* KRbReBr₆ (F-43m): DFT-LDA (remark: not the ground state) heat of formation -1.26 eV per atom
* Mg8In6AlCd (I4/mmm): MACE-MPA-0 (machine-learned potential) heat of formation -0.07 eV per atom
* Mn12SiGe3 (Pm-3m): MACE-MPA-0 (machine-learned potential) heat of formation -0.14 eV per atom
* Tl2InWO3F3 (R3): DFT-LDA heat of formation -2.02 eV per atom
* Mg4SbAsN (Cmcm): HSE06 hybrid DFT (remark: doubtful: it includes the strain energy of another functional's geometry) heat of formation -0.57 eV per atom
* Nb₂MoS₆, ultrathin sheet: SCAN heat of formation -1.11 eV per atom
* Ti₆In₂Se (Fm-3m): vdW-DF-cx (remark: doubtful: it includes the strain energy of another functional's geometry) heat of formation -0.35 eV per atom
* In₂AlP₃ (Cmc2₁): HSE06 hybrid DFT heat of formation -0.45 eV per atom
* Mg2Cd5S5Se2 (Cm): DFT (PBEsol) heat of formation -0.82 eV per atom
* KNaMoO2F4 (P4/nmm): HSE06 hybrid DFT heat of formation -2.45 eV per atom
* BaScCuTe₂Se (Cmc2₁): r2SCAN meta-GGA heat of formation -1.48 eV per atom
* In3GaP2Sb2 (P3m1): MACE-MPA-0 (machine-learned potential) heat of formation -0.16 eV per atom